tetragonal WPt₉Al₂ [#123] was studied in r2SCAN, where its field gradient Vzz (W) equals 5.26 ×10²¹ V/m², its field gradient's asymmetry (W) equals 0.00, its field gradient Vzz (Al) equals 0.16 ×10²¹ V/m², its field gradient's asymmetry (Al) equals 0.00, its quadrupole coupling size (Al) equals 0.561 MHz and its highest NQR line (Al) equals 0.168 MHz.